First-principles data

Within HLE17, VO$_2$At (Cmcm, #63) is found to have a mean density of states in a window of roughly ±0.2 eV centred on E$_F$ of 0.292 states/eV per atom, a spin polarization around the Fermi energy of 32.35 % and a highest spin magnetic moment among all atomic sites of 1.253 Bohr magnetons. LaCuTe (P$\bar{6}$m2, #187) was studied in PBEsol, where its mean density of states in a window of roughly ±0.2 eV centred on E$_F$ equals 0.236 states/eV per atom, its isotropically averaged Drude plasma energy equals 1.743 eV, its unscreened plasma energy in the basal plane equals 1.811 eV, its Drude plasma energy ħω_p along the c axis equals 1.596 eV, its orientation-averaged ρλ product equals 73.66 10⁻¹⁶ Ω m² and its in-plane ρλ product equals 74.86 10⁻¹⁶ Ω m². rocksalt scandium monophosphide (Fm$\bar{3}$m, #225) was studied in r2SCAN, where its mean density of states in a window of roughly ±0.2 eV centred on E$_F$ equals 0.104 states/eV per atom. Within r2SCAN, Co$_2$ZnGe$_2$ (P$\bar{3}$m1, #164) (at the lattice parameters of Co$_2$SiGe$_2$) is found to have a mean density of states in a window of roughly ±0.2 eV centred on E$_F$ of 0.531 states/eV per atom. HfTiPd (P4/nmm, #129) was studied in optB88-vdW, where its mean density of states in a window of roughly ±0.2 eV centred on E$_F$ equals 0.728 states/eV per atom. Within PBEsol, Nb2Al (I4/mcm) is found to have a mean density of states in a window of roughly ±0.2 eV centred on E$_F$ of 0.686 states/eV per atom, an isotropically averaged Drude plasma energy of 3.962 eV, an unscreened plasma energy in the basal plane of 3.773 eV, a Drude plasma energy ħω_p along the c axis of 4.317 eV, an orientation-averaged ρλ product of 12.66 10⁻¹⁶ Ω m² and an in-plane ρλ product of 14.19 10⁻¹⁶ Ω m². Within PBEsol, BaPtPb$_3$ (I4mm, #107) (remark: doubtful) is found to have a mean density of states in a window of roughly ±0.2 eV centred on E$_F$ of 0.360 states/eV per atom. Sc$_4$PAs$_3$ (Cmmm, #65) was studied in AM05, where its mean density of states in a window of roughly ±0.2 eV centred on E$_F$ equals 0.136 states/eV per atom. Within r2SCAN, MgPd$_5$ (P$\bar{6}$2m, #189) is found to have a mean density of states in a window of roughly ±0.2 eV centred on E$_F$ of 1.144 states/eV per atom. Within r²SCAN+rVV10, In2AlP2Bi (P-3m1) is found to have a mean density of states in a window of roughly ±0.2 eV centred on E$_F$ of 0.332 states/eV per atom. Within MS1, NbCu4 (I4/m) is found to have a mean density of states in a window of roughly ±0.2 eV centred on E$_F$ of 0.600 states/eV per atom. copper aluminum telluride (CuAlTe$_2$) (R3m, #160) (uniaxial strain ∥ [1$\bar{1}$00]: +1.5%) was studied in r²SCAN-L, where its mean density of states in a window of roughly ±0.2 eV centred on E$_F$ equals 0.077 states/eV per atom, its energy difference ΔE with respect to the unstrained lattice equals 1.205 meV per atom and its uniaxial stress (tension positive) equals 0.851 GPa. NbB$_4$ (P6$_3$/mmc, #194) was studied in PBEsol, where its mean density of states in a window of roughly ±0.2 eV centred on E$_F$ equals 0.295 states/eV per atom. scandium disilicide (ScSi$_2$) (P6/mmm, #191) was studied in r²SCAN-L, where its mean density of states in a window of roughly ±0.2 eV centred on E$_F$ equals 0.630 states/eV per atom and its Fermi-surface average of v$_F$ equals 6.067 10⁵ m/s. Within rev-vdW-DF2, NbVW$_2$ (Fm$\bar{3}$m, #225) is found to have a mean density of states in a window of roughly ±0.2 eV centred on E$_F$ of 0.728 states/eV per atom and a Fermi-surface average of v$_F$ of 6.311 10⁵ m/s. Ca$_2$N$_2$F (C2/c, #15) (at the lattice parameters of Ba$_2$N$_2$F) was studied in r2SCAN, where its mean density of states in a window of roughly ±0.2 eV centred on E$_F$ equals 0.362 states/eV per atom.